Computed values

Within r2SCAN meta-GGA, BiInHf2O8 [#3] is found to have a volume per atom of 12.6 Å^3/atom. Fm-3m Rb2TeCl6(111) on Fm-3m Cs2PtCl6(111) was studied in r²SCAN+rVV10, where its ideal work of separation (W_sep) equals 0.340 J/m^2, its minimum interfacial distance equals 3.50 Å and its interface dipole equals 0.228 eV.